Simulation summary

Within DFT-PBE, the (001) surface of CsPtSi [P4/nmm] is found to have a work function φ of 1.80 eV.
ZrCuSn [Pnma] was studied in DFT (r2SCAN), where its ρ equals 8.12 g/cm3, its decomposition energy ΔE<sub>d</sub> (compound minus competing phases) equals -28 meV per atom, its E<sub>coh</sub> per atom equals 4.71 eV atom⁻¹ and its DOS(E<sub>F</sub>) equals 0.38 per eV per atom.
KSc<sub>2</sub>F<sub>7</sub> [Cmmm] was studied in DFT (r2SCAN), where its ρ equals 3.11 g/cm3 and its E<sub>coh</sub> per atom equals 5.57 eV atom⁻¹.
A (103) slab of Ba<sub>2</sub>CuSi [Pmmn] was studied in DFT (r2SCAN), where its work function φ equals 2.77 eV.